[Ta(OH)3(H2O)3]2+ in water, distorted octahedral, singlet | B3LYP-D4/C-PCM with no outer waters | shortest bond distance r(Ta–OH) 1.852 Å | d_max(Ta–OH) 1.883 Å | shortest Ta–OH2 bond length 2.182 Å | longest Ta–O(aqua) distance 2.190 Å